First-principles data

r²SCAN run on a-GaZnO (Ga:Zn = 5:1), O atom (bonded to 3 Ga at 1.85 to 1.93 Å), defect-free, melt-quenched sample 1 (remark: such values missed their lab check; a learned potential made the glass) finished: quadrupole coupling C_Q of ¹⁷O = 5.52 MHz, field-gradient asymmetry η = 0.45
HSE06 on r2SCAN geometries run on non-crystalline In–Ga–Zn oxide with [In]:[Ga]:[Zn] = 1:1:2, O atom (bonded to 2 In and 3 Zn; to 2 In and 2 Zn without the defect; 3.19 Å from the defect) at an O vacancy (charge 0; the missing O was bonded to 2 In and 2 Zn; nearest metals Zn at 1.7 Å, In at 2.2 Å, In at 2.6 Å, Zn at 3.0 Å and Ga at 3.1 Å) (remark: such values missed their lab check; a learned potential made the glass) finished: quadrupole coupling C_Q of ¹⁷O = 2.04 MHz
LAK on r2SCAN geometries run on low-density a-InGaZnO₄ (ρ = 4.75 g/cm³), O atom (bonded to 1 Ga and 2 Zn; 2.95 Å from the defect) at interstitial H (charge +1; as a hydroxyl; nearest metals Ga at 2.4 Å, Ga at 2.6 Å, Zn at 2.7 Å, Zn at 2.9 Å and In at 3.2 Å) (remark: such values missed their lab check; a learned potential made the glass) finished: quadrupole coupling C_Q of ¹⁷O = 4.97 MHz
HSE06 on r2SCAN geometries run on amorphous In-Zn oxide (In:Zn = 5:1), O atom (bonded to 3 In and 1 Zn; 3.53 Å from the defect) at interstitial H (charge +1; as a hydroxyl; nearest metals Zn at 2.6 Å, In at 2.7 Å, Zn at 2.8 Å, In at 2.9 Å and In at 3.2 Å) (remark: such values missed their lab check; a learned potential made the glass) finished: quadrupole coupling C_Q of ¹⁷O = 5.31 MHz